Computed values

When Rh_i in monoclinic HfO2 (total spin moment of 1 μB in the 0 charge state and 0 μB in the -1 charge state) is calculated with DD-r2SCAN (remark: one charge is never the lowest (negative U); a lower electronic state was found; one vibration describes it poorly; such values missed their lab check), the dimensionless Huang–Rhys coupling constant S for the defect relaxing in charge state 0 from its charge -1 geometry is 66, the accepting-mode phonon energy ħΩ for charge state 0, along the 0/-1 configuration coordinate is 16 meV, the dimensionless Huang–Rhys coupling constant S for the defect relaxing in charge state -1 from its charge 0 geometry is 92 and the accepting-mode phonon energy ħΩ for charge state -1, along the 0/-1 configuration coordinate is 19 meV. When a single H atom inserted into amorphous TiSi (averaged over cells, 50% occupancy of the most stable site in equilibrium with ideal H2 gas) is calculated with PBEsol on rescaled r2SCAN geometries (remark: not checked against measurements; a learned potential made the glass), the gas pressure at 25 °C as log₁₀(p/bar) is -13.5, the gas pressure at 100 °C as log₁₀(p/bar) is -9.4 and the gas pressure at 400 °C as log₁₀(p/bar) is -2.0. We ran GGA-PBEsol on the band of the O-H stretch of OH bonded to two Al (the lower in wavenumber of 2 such; one mode per cell) at the reacting site before the step O-H* + SiH3(NSi2H6) → O-SiH3* + disilazane on hydroxylated α-Al2O3(0001), with 15.3 bridging OH per nm² (1.4 nm² cell) (remark: not checked against measurements; rough, from few k-points) and found that its I_IR per cell (in-plane, x + y) is 27 km/mol. When layered hexagonal GaN doped with 33.3 cat% Er, held flat (0 GPa, Ga32Er16N48 quasirandom supercell, single configuration) is calculated with HSE06 on r2SCAN+rVV10 geometries (remark: this method missed its lab check; 4f levels left out), the theoretical band gap (counting any defect levels) is 2.20 eV. When Ge-substituted rutile TiO2 (1 Ge_Ti per 8-f.u. cell) ((110) layer, +2% equibiaxial strain, C2/m monodomain, rutile aristotype axes a ≤ b, constant-strain conditions at 0 K) is calculated with r2SCAN+rVV10 with PBEsol's Born charges and ε∞ (remark: this method missed its lab check; functionals disagree on whether it's polar; for one orientation of the dopants; the soft mode is very sensitive to the pseudopotentials; undoped rutile TiO2 comes out much too soft), the avg. static dielectric constant κ is 660, the static relative permittivity along the film normal is 130, the static ε_r (E ∥ a) is 339, the ε_b(0) is 339 and the static relative permittivity along the c axis is 1310. We ran ωB97M-V//ωB97X-D3(BJ) on the gas-phase dissociative electron attachment e⁻ + WCl5(NHMe) → WCl5 + NHMe⁻ (remark: not checked against measurements) and found that its 0 K thermochemical threshold energy is 1.65 eV. When monoclinic (P21/c) Hf0.5Zr0.5O2 with Sr on 3.12% of the cation sites and compensating vacancies on 1.56% of the O sites (clamped to the polar phase's (111) plane at +3% biaxial strain, in its own lowest orientation, one quasi-random Zr16Hf15SrO63 cell) is calculated with r²SCAN (remark: not checked against measurements), the shortest cell edge in the pseudocubic setting is 5.006 Å, the intermediate pseudocubic lattice constant is 5.183 Å and the max(a_pc, b_pc, c_pc) is 5.358 Å. When the reactant complex of the gas-phase silylation NbF5 + SiH2Cl2 → Nb(SiHCl2)F4 + HF (singlet) is calculated with ωB97X-D3(BJ), the S_rel (298 K, 1 bar, separated reactants as zero) is -146.9 J/(mol K), the r(Nb–Cl) for the extra bond linking the two reactants is 2.79 Å, the Mayer bond index of the additional Nb–Cl bond joining the two reactants is 0.35 and the Hirshfeld charge of the first reactant fragment is -0.15 e.